According to r2SCAN+rVV10+SOC, a nickel dopant on an iridium site in rhombohedral GeIrSr₂ (R3m) (Ni doping level: 14.3%) has a density of states within about 0.4 eV of the Fermi level of 0.762 states/eV per atom. According to optB86b-vdW, cubic Fe₄MoPt (F4̄3m) (remark: doubtful) has a density of states within about 0.4 eV of the Fermi level of 0.853 states/eV per atom, a spin polarisation near the Fermi level of -7.96 % and a largest spin moment on one atom of 1.788 μB. According to vdW-DF3-opt1, Hf substituting for Cu in Au3Cu (Pm-3m) (1 in 8) has a density of states within about 0.4 eV of the Fermi level of 0.368 states/eV per atom. At the HSE06 hybrid DFT level, a titanium dopant on a molybdenum site in Cr3Si-type Mo₃Pt (site fraction 1/24) shows a density of states within about 0.4 eV of the Fermi level of 0.725 states/eV per atom.